First-principles data

| Crystal | Symmetry | System | Method | Remark | Calculated band gap [eV] |
|---|---|---|---|---|---|
| RuCuO3 | R-3 | on the lattice of FeCuO3 | HSE | doubtful: a missing or small moment may come from starting with too little spin, or none | 0.00 |